First-principles data

Calculations on GaIr$_{2}$LaGe (100) (P4/nmm, #129) (8.4 Å thick layer) with r2SCAN yield a N(E) within ~0.2 eV of E$_{F}$ of 0.528 states/eV per atom.

Calculations on a $\mathrm{B_{i}}^{×}$ center in Y$_{8}$Ge$_{3}$TeSe$_{4}$ (R$\bar{3}$m, #166) (32-atom cell, μ$_{i}$ = μ$_{i}$(pure element)) with MACE-MPA-0 (machine-learned potential) yield a formation enthalpy of 2.00 eV.

Calculations on AlFrGe (100) (P4/nmm, #129) (10.8 Å thick layer) with r2SCAN yield a γ$_{surf}$ of 0.37 J m⁻².

With HSE06, we obtain for In$_{4}$PAsSb$_{2}$ (11$\bar{2}$0) (P3m1, #156) (6.6 Å thick layer) (remark: doubtful: it includes the strain energy of another functional's geometry) a γ$_{surf}$ of 0.41 J m⁻².

With r2SCAN+SOC, we obtain for a $\mathrm{v_{Pt}}^{×}$ center (next to 6 Hf, 2 Pt and 4 Si) in PtHfSi (P2$_{1}$/m, #11) (36-atom cell, μ$_{i}$ = μ$_{i}$(pure element)) (remark: doubtful: it includes the strain energy of another functional's geometry) a formation enthalpy of 2.93 eV.

With r2SCAN, we obtain for Zn$_{4}$SiGe$_{3}$As$_{8}$ (C2, #5) an average distance between Ge and its 4 nearest neighbours of 2.470 angstrom and an average distance between Si and its 4 nearest neighbours of 2.419 angstrom.

With HSE06, we obtain for a $\mathrm{Cl_{O}}$ center (next to 4 Ga) in Ga$_{5}$CuO$_{8}$ (F$\bar{4}$3m, #216) (1 in every 16 substituted) a N(E) within ~0.4 eV of E$_{F}$ of 0.026 states/eV per atom, a spin polarization near the Fermi level of 37.75 %, a net magnetic moment of the simulation cell (spin only) of 0.892 μB and a max. atomic spin moment m$_{s}$ of 0.283 μB.

Calculations on a $\mathrm{v_{Sc}}^{×}$ center (13-fold site) in Pd$_{4}$Sc$_{5}$Ge$_{6}$ (C2/m, #12) (30-atom cell, μ$_{i}$ = μ$_{i}$(pure element)) with PBEsol yield a formation enthalpy of 3.44 eV.